DFT results

1. B2 IrAl (space group Pm-3m), Pt substituting for Al, 1 in 16: AM05 density of states within about 0.4 eV of the Fermi level 0.276 states/eV per atom
2. trigonal Fe5Si (iron silicide) (space group P-3m1), (11-20)-oriented surface, 7.9 Å film: HSE12s density of states within about 0.2 eV of the Fermi level 0.286 states/eV per atom, spin polarisation near the Fermi level -20.33 %, largest spin moment on one atom 3.187 μB
3. monoclinic Ta3W2Mo intermetallic (space group Pm), v_Ta× (next to 5 Ta and 3 W), 36-atom cell: MS0 density of states within about 0.4 eV of the Fermi level 0.740 states/eV per atom
4. Au3TaSe2S2 (space group Cmm2): DFT-r2SCAN energy of formation -0.39 eV per atom
5. monoclinic Ca3LaTi4O12 (calcium lanthanum titanium oxide) (space group Pm), Hf_Ti (site 2 of 2), 1 in 8: WC density of states within about 0.4 eV of the Fermi level 0.222 states/eV per atom
6. orthorhombic Ni2B (nickel boride) (space group Pnma), O_i×, 24-atom cell: DFT (LDA) density of states within about 0.4 eV of the Fermi level 0.491 states/eV per atom
7. triclinic ordered Sn0.125Ge0.3125Si0.5625 (space group P1), v_Si× (site 4 of 9), 32-atom cell, from the pure elements: DFT-HSE06 (remark: doubtful: it includes the strain energy of another functional's geometry) defect formation energy 2.13 eV
8. monoclinic ZnSb2 (zinc antimonide) (space group P2_1/c), (001)-oriented surface, 4.3 Å film: BEEF-vdW ionization potential 5.05 eV
9. Pd3AuZn4 (space group P4/mmm), (110) surface, 10.2 Å film: DFT-r2SCAN mean distance to the nearest neighbour 2.619 Å, distance between the film's outermost nuclei 8.354 Å, shortest distance between two atoms 2.553 Å
10. (010) orthorhombic ordered Sn0.25Si0.25Ge0.5 surface (space group Pmc2_1), 7.1 Å film, hydrogen-capped: vdW-DF2 (remark: doubtful: it includes the strain energy of another functional's geometry) surface energy relative to the bulk and H2 molecules 0.351 J/m²
11. ordered BiSbTe1.5Se1.5, ultrathin sheet: CHGNet 0.3.0 (machine-learned potential) energy of mixing from BiSbTe3 and BiSbSe3 as such sheets -15.88 meV/atom
12. orthorhombic Y2ScAu intermetallic (space group Imm2): DFT-r2SCAN density of states within about 0.2 eV of the Fermi level 0.852 states/eV per atom, mean Fermi velocity 3.070 10⁵ m/s
13. AgInBi (space group F-43m): PET-OMAD-S (machine-learned potential) volume 26.0 Å³ per atom
14. monoclinic GaIn5TeSe5 (space group Cm), ultrathin sheet, 1 layer: DFT (LDA) computed band gap 1.22 eV
15. tetragonal Ni5Ga2Si (nickel gallium silicide) (space group I4/mmm), v_Si×, 32-atom cell, from the pure elements: r2SCAN+rVV10 defect formation energy 3.40 eV
16. chalcopyrite CuBS2, Sn_B, 1 in 8: Hartree-Fock (remark: doubtful) net spin moment of the cell 0.500 μB, largest spin moment on one atom 0.117 μB
17. Li2HfCl6 (space group R-3), sheet, 2 layers: rVV10 ionization potential 8.21 eV
18. monoclinic TlFeS2 (thallium iron sulfide) (space group C2/m), (100)-oriented surface, 15.1 Å film: DFT-r2SCAN (remark: not the ground state; doubtful) surface energy 0.24 J/m²
19. monoclinic BaAuBiSe3 (barium gold bismuth selenide) (space group P2_1/m), (001)-oriented surface, 9.1 Å film: WC ionization potential 5.04 eV
20. rhombohedral MgLa2HfO6 (magnesium lanthanum hafnium oxide) (space group R-3): DFT-HSE06 mean electron mass 1.51 electron masses
21. monoclinic HfPdSi (hafnium palladium silicide) (space group P2_1/m), In_Si (next to 4 Hf and 5 Pd), 1 in 12: DFT-r2SCAN density of states within about 0.4 eV of the Fermi level 0.288 states/eV per atom
22. triclinic Sn2WMo2S10 (tin tungsten molybdenum sulfide) (space group P1), S_Mo×, 30-atom cell: DFT-HSE06 computed gap between filled and empty levels 0.068 eV
23. Cs2OsCl6 (space group Fm-3m): AM05 (remark: doubtful: it includes the strain energy of another functional's geometry) energy of formation -1.37 eV per atom
24. tetragonal LaCoGe3 (lanthanum cobalt germanide) (space group I4mm): r2SCAN+rVV10 energy of formation -0.60 eV per atom